{"compound": "gaseous Cr(C6H6)(CO)2⁻", "system": "doublet, anion of: (benzene)dicarbonylchromium", "method": "ωB97X-D3(BJ)", "shortest central atom–ligand distance d(Cr–C) [Å]": 1.833, "max. central atom-ligand distance d(Cr-C) [Å]": 2.166, "bond angle ∠(C–Cr–C) [degrees]": 85, "C-Cr-C6H6 angle [degrees]": 135}